compound & symmetry & case & theory & calculated energy band gap [eV] \\
\hline
TiMoTaC3 & P3m1 & -3% uniaxial strain along [0001], other dimensions held & HSEsol & 0.0 \\